Computed values

Within DFT (r2SCAN), a (10-10)-oriented film of intermetallic BaCa<sub>3</sub>Pd (about 14 Å thick, orientation given in the ordered crystal's axes, with lanthanum in place of the outermost barium) is found to have a density of states within about 0.2 eV of the Fermi level of 1.060 states/eV per atom.

The (11-20) face of zirconium aluminum nitride Zr<sub>2</sub>AlN (space group No. 166) (8.0 Å thick layer) was studied in DFT (r2SCAN), where its calculated band gap equals 0.00 eV.

Within r2SCAN+D3(BJ), a P atom occupying a N lattice site (P<sub>N</sub>) (site 1 of 3) in N<sub>5</sub>S<sub>5</sub>Cl (space group No. 15) (1 out of 20) (remark: doubtful) is found to have a substitution energy of -0.10 eV.

A neutral Te interstitial (Te<sub>i</sub>) in barium telluride BaTe (space group No. 221) (32-site supercell, μ_Ba at the Ba-rich limit) was studied in hybrid DFT (HSE06) (remark: doubtful: it includes the strain energy of another functional's geometry), where its defect formation energy equals 4.48 eV.

Within DFT (LDA), a Zn atom occupying a vanadium lattice site (Zn<sub>V</sub>) in scheelite-type YVO<sub>4</sub> (1 out of 4) (remark: doubtful: the moment doesn't fit the electron count, so bands are partly filled on this k-mesh) is found to have a net spin moment of the cell of 1.696 μB and a largest spin moment on one atom of 0.503 μB.

Within hybrid DFT (HSE06), the (001) surface of ZrNbO4 (space group C2/m) (19.2 Å film) (remark: doubtful: it includes the strain energy of another functional's geometry) is found to have a surface energy of 0.81 J/m2.

Within DFT (r2SCAN), a Si atom occupying a Ge lattice site (Si<sub>Ge</sub>) in GeSe<sub>2</sub> (space group No. 122) (1 out of 16) is found to have a substitution energy of -0.61 eV.

The (110) surface of Mg2YAg (space group F-43m) (12.4 Å film) was studied in HSEsol+SOC, where its calculated band gap equals 0.00 eV.

A neutral Au antisite on the Sr site (Au<sub>Sr</sub>) in strontium gold fluoride SrAuF<sub>4</sub> (space group No. 140) (relative to the pure elements, supercell of 24 atoms) was studied in r2SCAN+SOC (remark: doubtful: it includes the strain energy of another functional's geometry), where its defect formation energy equals 9.98 eV.

A neutral Cu interstitial defect (Cu<sub>i</sub>) in silver fluoride AgF<sub>3</sub> (space group No. 204) (32-site supercell, μ_F at the F-rich limit) was studied in DFT (PBEsol), where its defect formation energy equals -2.51 eV.

Within hybrid DFT (HSE06), an O atom occupying a S lattice site (O<sub>S</sub>) in Li<sub>2</sub>CuAsS<sub>4</sub> (space group No. 121) (1 out of 20) is found to have a lattice constant a of 5.330 Å, a lattice constant c of 10.80 Å and a change in volume per atom of -1.297 %.

A Se atom occupying an I lattice site (Se<sub>I</sub>) (site 2 of 2) in ordered NaBr<sub>0.2</sub>I<sub>0.8</sub> (space group No. 139) (1 out of 12) was studied in r2SCAN+D4 (remark: doubtful: it includes the strain energy of another functional's geometry), where its substitution energy equals 2.51 eV.

Within HSE12s, the yttrium tin sulfide Y<sub>5</sub>SnS<sub>4</sub> (space group No. 87) is found to have a density of states within about 0.2 eV of the Fermi level of 0.360 states/eV per atom.

Within hybrid DFT (HSE06), Sn substituting for Pb (site 2 of 2) in PbTiO3 (space group C2/c) (1 in 8) is found to have a calculated widest gap near the Fermi level of 3.511 eV and a calculated gap between filled and empty levels of 3.511 eV.

The (0 0 1) face of platinum nickel silicide PtNiSi (space group No. 129) (12.0 Å thick layer) was studied in hybrid DFT (HSE06), where its work function equals 4.87 eV.

ordered Cd<sub>0.8</sub>Zn<sub>0.2</sub>S<sub>0.8</sub>Se<sub>0.2</sub>(0 1 0) surface (space group No. 44) (6.1 Å thick layer) was studied in hybrid DFT (HSE06), where its surface energy equals 0.42 J/m2.

Within DFT (r2SCAN), intermetallic Ti<sub>2</sub>Ag(1 0 1) surface (space group No. 139) (14.1 Å thick layer) is found to have a surface energy of 2.04 J/m2.

A Sr atom occupying a Ca lattice site (Sr<sub>Ca</sub>) in intermetallic CaAgZn<sub>4</sub> (space group No. 216) (1 out of 4) was studied in optPBE-vdW, where its density of states within about 0.4 eV of the Fermi level equals 0.397 states/eV per atom.

Within r2SCAN+rVV10, a P atom occupying a N lattice site (P<sub>N</sub>) (site 7 of 7) in gallium aluminum nitride Ga<sub>3</sub>Al<sub>4</sub>N<sub>7</sub> (space group No. 160) (x_P = 14.3%) is found to have a calculated gap between filled and empty levels of 0.000 eV.

Within PBEsol+DMFT, the (1 0 0) face of hafnium titanium oxide HfTi<sub>2</sub>O (space group No. 65) (9.2 Å thick layer) is found to have a calculated band gap of 0.00 eV.

Within SevenNet-0 (machine-learned potential), intermetallic AuAl (space group No. 62) (remark: doubtful: it relaxed to a cell whose proportions differ from the given one's by over 8%) is found to have an energy of formation of -0.41 eV/atom. Measurements on AuAl (β) find a formation enthalpy of -77.4 kJ/mol.

Within DFT (PBEsol), intermetallic HfZrMoIr (space group No. 216) (remark: without LO-TO splitting) is found to have a top optical phonon of 201 cm-1.

Within DFT (r2SCAN), a neutral O vacancy (V<sub>O</sub>) (site 2 of 4) in YTiSi<sub>2</sub>O<sub>7</sub> (space group No. 5) (supercell size: 33 atoms) is found to have a net spin moment of the cell of 3 μB and a largest spin moment on one atom of 0.771 μB.

ordered V<sub>3</sub>Te<sub>1.5</sub>Se<sub>0.5</sub> (space group No. 38) was studied in r2SCAN+D3(BJ), where its volume equals 18.4 Å³/atom.

A S atom occupying an O lattice site (S<sub>O</sub>) (2-fold site) in NaInGe<sub>2</sub>O<sub>6</sub> pyroxene (1 out of 24) was studied in PBEsol+D3(BJ), where its calculated widest gap near the Fermi level equals 2.069 eV and its calculated gap between filled and empty levels equals 2.069 eV.

Y2BiSbO8 (space group Cmmm) was studied in DFT (PBEsol), where its transverse speed of sound in a polycrystal equals 3.265 km/s and its elastic Debye temperature equals 453.2 K.

An In-for-Hg substitution (In_Hg) in Ag2HgSnTe4 (space group I-42m) (1 in 4) was studied in DFT (r2SCAN), where its lattice constant a equals 6.553 Å, its lattice constant c equals 12.78 Å, its mean distance from the doped site to its 4 nearest neighbours equals 2.857 Å and its change in volume per atom equals 0.558 %.

The (110) surface of Sc5ZrRh4 (space group P4/mmm) (9.0 Å film) was studied in hybrid DFT (HSE06), where its calculated band gap equals 0.00 eV.

Within rev-vdW-DF2, a neutral C vacancy (V<sub>C</sub>) (next to 3 Hf and 3 Mo) in hafnium molybdenum carbide Hf<sub>2</sub>Mo<sub>2</sub>C<sub>3</sub> (space group No. 2) (relative to the pure elements, supercell of 35 atoms) (remark: doubtful: it includes the strain energy of another functional's geometry) is found to have a defect formation energy of 1.90 eV.

Within sX-LDA, RbSnCl<sub>2</sub>I (space group No. 2) (remark: doubtful) is found to have a hole mass (harmonic mean over directions) of 0.464 m_e.

Within BEEF-vdW, the (1 0 0) face of barium ruthenium germanide BaRu<sub>2</sub>Ge<sub>2</sub> (space group No. 70) (11.0 Å thick layer) (remark: doubtful: it includes the strain energy of another functional's geometry) is found to have a surface energy of 1.28 J/m2.

the tantalum aluminum germanide Ta<sub>4</sub>AlGe (space group No. 97) was studied in PET-OMAD-S (machine-learned potential), where its lowest optical phonon at the zone centre (negative if imaginary) equals 92.02 cm⁻¹.